Al₃Sc (111) on a MgTiO₃ (101̄4) substrate was studied in r²SCAN+rVV10, where its film–substrate separation equals 1.53 angstrom.
Ti(0001) on YAlO3(001) (orthorhombic perovskite structure) was studied in r²SCAN+rVV10, where its film–substrate separation equals 1.56 angstrom.